[HSE06@PBE] KLiAu2S2 (Amm2), (010)-oriented surface, 14.7 Å thick (remark: doubtful: the cells may differ in a second way, such as a distortion that only some of them made, so their differences needn't come from the stated change): conduction band minimum below the vacuum level = 2.85 eV
[PBE+D3(BJ)] Cu2ClI (Pmc2_1), (010)-oriented surface, 14.0 Å thick: conduction band minimum below the vacuum level = 3.61 eV
[WC] rhombohedral lanthanum oxide fluoride, (11-20)-oriented surface, 8.0 Å thick: conduction band minimum below the vacuum level = 0.37 eV
[revPBE+D3(BJ)] MgZnSe2 (R-3m), (10-10)-oriented surface, 4.4 Å thick: conduction band minimum below the vacuum level = 4.24 eV
[PBEsol] Cd2ZnS2Se (Imm2), (100)-oriented surface, 8.1 Å thick: conduction band minimum below the vacuum level = 4.20 eV
[PBEsol] Sn2GeSeTe2 (P3m1), (11-20)-oriented surface, 8.7 Å thick: conduction band minimum below the vacuum level = 4.08 eV
[PBEsol] Pb4SnSe5 (R-3m), (010)-oriented surface, 4.3 Å thick: conduction band minimum below the vacuum level = 3.33 eV
[PBEsol] Mg4Se3Te (Cm), (010)-oriented surface, 10.8 Å thick: conduction band minimum below the vacuum level = 3.50 eV
[PBE+D3(BJ)] SnZnSe2 (R3m), isolated sheet, layer count 2 (remark: doubtful): conduction band minimum below the vacuum level = 3.97 eV
[BLYP] Al2NP (P3m1), (11-20)-oriented surface, 7.0 Å thick: conduction band minimum below the vacuum level = 3.45 eV
[rVV10] YAlInN3 (P3m1), (11-20)-oriented surface, 9.7 Å thick: conduction band minimum below the vacuum level = 3.50 eV
[HSE06] InGaSSe (R3m), isolated sheet, layer count 2 (remark: doubtful): conduction band minimum below the vacuum level = 4.12 eV
[LDA] Al4PAs3 (Cm), (010)-oriented surface, 9.9 Å thick: conduction band minimum below the vacuum level = 4.08 eV
[PBEsol] InScN2 (Pna2_1), (010)-oriented surface, 10.6 Å thick: conduction band minimum below the vacuum level = 2.90 eV
[PBEsol] silicon(IV) oxide (SiO2) (Pna2_1), (010)-oriented surface, 7.0 Å thick: conduction band minimum below the vacuum level = 4.36 eV [expt.: SiO2 (amorphous): electron affinity = 0.9 eV (298 K)]
[PBE0@PBE] B1 potassium fluoride, (001)-oriented surface, 8.1 Å thick: conduction band minimum below the vacuum level = 0.43 eV